{"formula": "Nb12RhAu3", "sg": "Pmmm", "xc": "r2SCAN", "L* value": 85, "a*": -1, "CIE b*": -1, "chroma in the CIE L*a*b* colour space": 1}
{"formula": "PdPtAu6", "sg": "P4/mmm", "xc": "r2SCAN", "calculated Eg [eV]": 0.00}
{"formula": "Bi2SeCl2", "sg": "C2/m", "xc": "r2SCAN+rVV10", "Se-site Vzz [×10²¹ V/m²]": 7.33, "EFG asymmetry parameter η at the Se site": 0.54}
{"formula": "Sc4Ni2RuIn", "sg": "R-3m", "xc": "r2SCAN", "Sc 3d PDOS per atom integrated over occupied states": 1.9, "Sc 3d-band center vs. EF (occupied states) [eV]": -1.99, "Ni 3d PDOS per atom integrated over occupied states": 8.8, "Ni 3d-band center vs. EF (occupied states) [eV]": -1.98, "Ru 4d PDOS per atom integrated over occupied states": 7.6, "Ru 4d-band center vs. EF (occupied states) [eV]": -2.22}
{"formula": "Ag2Zn3Al4", "sg": "P3m1", "xc": "r2SCAN", "spectral extent of optical hyperbolicity [eV]": 0.00, "mean interband ε″ (800–2500 nm)": 134}
{"formula": "PbSn3Br8", "sg": "R-3m", "case": "119Sn nuclear gamma resonance (NGR) spectrum", "xc": "r2SCAN+rVV10", "isomer shift (IS) at the Sn site relative to CaSnO3 or SnO2 [mm/s]": 4.27, "quadrupole splitting (QS) at the Sn site [mm/s]": -0.18, "Sn-site Vzz [×10²¹ V/m²]": 2.12, "EFG asymmetry parameter η at the Sn site": 0.03}
{"formula": "Sc4ZnSnN2", "sg": "P-6m2", "xc": "r2SCAN", "unscreened Drude plasma frequency ħω_p [eV]": 3.38, "minimum principal-axis bare plasma energy ħω_p,min [eV]": 1.40, "lowest bulk plasmon energy [eV]": 13.27, "Q_LSP (−ε′/ε″) at 633 nm": 0.12, "fraction of incident sunlight absorbed by an opaque specimen [%]": 46, "T_vis of a 10 nm film [%]": 41}
{"formula": "MgSn(SO4)2", "sg": "C2/m", "xc": "r2SCAN shifted to the HSE06 gap", "refractive index for 589 nm light polarised at an angle of 9° to the a-axis": 1.77, "refractive index nb at 589 nm": 1.77, "refractive index n for 589 nm light polarised almost normal to the a–b plane": 1.79}
{"formula": "LaAu2O4", "sg": "C2/c", "xc": "r2SCAN", "C44 [GPa]": 34.8, "C55 [GPa]": 40.2, "C66 [GPa]": 46.5, "C15 [GPa]": -22.9, "C25 [GPa]": 5.1, "C35 [GPa]": 11.7}
{"formula": "YVGe", "sg": "P4/nmm", "xc": "r2SCAN", "wavelength of the dip in reflectivity [nm]": 400, "reflectance at the dip [%]": 38}
{"formula": "ZrRhSn", "sg": "P-62m", "xc": "r2SCAN", "optical reflectivity R at 450 nm [%]": 52, "optical reflectivity R at 550 nm [%]": 53, "optical reflectivity R at 633 nm [%]": 51, "optical reflectivity R at 650 nm [%]": 51}
{"formula": "BaCeW2N6", "sg": "Amm2", "xc": "r2SCAN", "W 5d PDOS per atom integrated over occupied states": 3.5, "normalized first moment of the occupied W 5d projected density of states about the VBM [eV]": -4.38, "N 2p PDOS per atom integrated over occupied states": 4.1, "normalized first moment of the occupied N 2p projected density of states about the VBM [eV]": -2.97}
{"formula": "TlHgPS4", "sg": "P21/m", "xc": "r2SCAN+rVV10 shifted to the HSE06 gap", "static refractive index n(0)": 2.56, "optical dielectric constant": 6.53, "index of refraction n for 589 nm light": 2.77, "birefringence Δn at long wavelengths": 0.184, "589 nm birefringence": 0.238, "optical absorption edge at 1 μm⁻¹ (direct transitions only) [eV]": 2.47}
{"formula": "RbCaSbCl6", "sg": "P312", "xc": "r2SCAN+rVV10 shifted to the HSE06 gap", "static refractive index n(0)": 1.81, "optical dielectric constant": 3.26, "index of refraction n for 589 nm light": 1.86, "birefringence Δn at long wavelengths": 0.022, "589 nm birefringence": 0.026, "Abbe number": 19}
{"formula": "Ti4TaIr", "sg": "C2/m", "xc": "r2SCAN", "average net Bader charge per Ti atom [e]": 0.92, "average net Bader charge per Ta atom [e]": -0.88, "average net Bader charge per Ir atom [e]": -2.81}
{"formula": "Bi2ZnVO6", "sg": "P4mm", "xc": "HSE06", "calculated Eg [eV]": 2.40}
{"formula": "CaPd4Ga2", "sg": "P42/mnm", "xc": "r2SCAN", "real dielectric function ε1(633 nm)": -7.6, "imaginary part of the dielectric constant at a wavelength of 633 nm": 17}
{"formula": "MgAu2", "sg": "Cmcm", "xc": "r2SCAN", "optical reflectivity R at 450 nm [%]": 63, "optical reflectivity R at 550 nm [%]": 83, "optical reflectivity R at 633 nm [%]": 86, "optical reflectivity R at 650 nm [%]": 86}
{"formula": "HoCl2F", "sg": "Immm", "xc": "r2SCAN+rVV10", "electron effective mass me* along the a direction [m₀]": 0.43, "electron effective mass along c [m₀]": 0.79, "effective electron mass in the b direction [m₀]": 2.9}
{"formula": "CaLaAgTe3", "sg": "P21/m", "xc": "r2SCAN+rVV10 shifted to the HSE06 gap", "static refractive index n(0)": 2.90, "optical dielectric constant": 8.39, "index of refraction n for 589 nm light": 3.42, "birefringence Δn at long wavelengths": 0.154, "589 nm birefringence": 0.172, "optical absorption edge at 1 μm⁻¹ (direct transitions only) [eV]": 1.63}
{"formula": "Ra4NiRe2O12", "sg": "R-3m", "xc": "r2SCAN+U shifted to the HSE06 gap", "optical absorption edge at 1 μm⁻¹ (direct transitions only) [eV]": 3.56, "calculated absorption onset relative to the band gap [eV]": 0.17, "optical absorption edge at 10 μm⁻¹ (direct transitions only) [eV]": 3.69, "direct optical absorption coefficient α at λ = 589 nm [per μm]": 0.00, "photovoltaic efficiency limit of a 0.5 μm film from direct optical transitions [%]": 1.1}
{"formula": "Sr2YSbO6", "sg": "Fm-3m", "xc": "r2SCAN", "average net Bader charge per Sr atom [e]": 1.65, "average net Bader charge per Y atom [e]": 2.21, "average net Bader charge per Sb atom [e]": 3.10, "average net Bader charge per O atom [e]": -1.43}
{"formula": "Cu4Te2SeS", "sg": "I-42m", "xc": "r2SCAN", "3d-projected local density of states at the Fermi level per eV per copper atom": 0.39, "5s-projected local density of states at the Fermi level per eV per tellurium atom": 0.016, "5p-projected local density of states at the Fermi level per eV per tellurium atom": 0.96, "4p-projected local density of states at the Fermi level per eV per selenium atom": 0.70, "3p-projected local density of states at the Fermi level per eV per sulfur atom": 0.49}
{"formula": "NaBi(IO3)4", "sg": "Cc", "xc": "r2SCAN+rVV10", "Bi 6s PDOS per atom integrated over occupied states": 1.9, "normalized first moment of the occupied Bi 6s projected density of states about the VBM [eV]": -7.60, "Bi 6p PDOS per atom integrated over occupied states": 1.2, "normalized first moment of the occupied Bi 6p projected density of states about the VBM [eV]": -4.39, "I 5p PDOS per atom integrated over occupied states": 2.2, "normalized first moment of the occupied I 5p projected density of states about the VBM [eV]": -5.17}